Simulation summary

* clean (110) facet of Mo, reaction MoO2Br2 → MoO2Br* + Br* at a full inhibitor layer of butanethiol (bound by BuSH → C4H9S* + ½ H2; 5.9 per nm²), slab cell with a surface area of 1.54 nm²: r2SCAN+rVV10 (remark: not checked against measurements; other bonds change too; the inhibitors move aside, over an unknown barrier) reaction energy (from the separated reactants to the adsorbed products) -2.53 eV
* amorphous MoO3 with 4.1 OH per nm² (a model of molybdenum's native oxide), H2O adsorbed on a full inhibitor layer of butanethiol (bound by BuSH + OH* → C4H9S* + H2O; 4.1 per nm²), 1.46 nm² cell: r2SCAN+rVV10 (remark: one patch of a glass that a learned potential made) shortest distance from the molecule's H to the surface's O 1.83 Å, net Bader charge of the adsorbed molecule 0.03 e
* clean TiN(100), TiI4 adsorbed on a full inhibitor layer of aniline (bound by aniline → C6H6N* + ½ H2; 4.5 per nm²), slab cell with a surface area of 1.78 nm²: transition-state theory on optB88-vdW//r2SCAN+rVV10 (remark: not checked against measurements; with estimated vibrations) log10 of the rate constant of molecular desorption in s⁻¹ (250 °C) 12.6
* amorphous Si3N4 with 4.3 NH2 and 4.3 NH per nm², reaction [C7H5O2]* + Hf(NMe2)4 → NMe2* + [C7H5O2]Hf(NMe2)3 (Hf(NMe2)4 = tetrakis(dimethylamido)hafnium) at a full inhibitor layer of benzoic acid (bound by PhCOOH + NH2* → C7H5O2* + NH3; 4.3 per nm²), 1.16 nm² cell, gas at 10 Pa: transition-state theory on HSE06-D3(BJ)//r2SCAN+rVV10 (remark: not checked against measurements; from a constrained structure, not a true saddle; its edge-sharing tetrahedra may be unusually reactive; one patch of a glass that a learned potential made; the final products' energy is unknown; the slab has a lower form; with estimated vibrations) log10 of the net rate per site in s⁻¹, ignoring competing reactions (150 °C) -117.9, log10 of the net rate per site in s⁻¹, ignoring competing reactions (250 °C) -96.6, log10 of the net rate per site in s⁻¹, ignoring competing reactions (350 °C) -82.2